First-principles data

Ca4AgO5 in C2/m, no. 12 / r2SCAN / density: 4.24 g/cc / energy above the convex hull of competing phases: 40 meV/atom / E_coh: 5.12 eV per atom
ScBN2 in I-42d / AFQMC on cohesion (with the RPA's size correction) / atomisation energy per atom calculated with AFQMC: 6.12 eV per atom / fraction of the cohesive energy due to electron correlation: 38 %